DFT results

formula & case & method & remark & quadrupole coupling C_Q of ¹¹⁵In [MHz] \\
\hline
a-InGaZnO$_4$ (cooling rate 270 K/ps) & In atom (bonded to 6 O at 2.09 to 2.34 Å), quenched, defect-free, sample ID 6 & r2SCAN with semicore states & such values missed their lab check, which had only other elements; a learned potential made the glass & 280 \\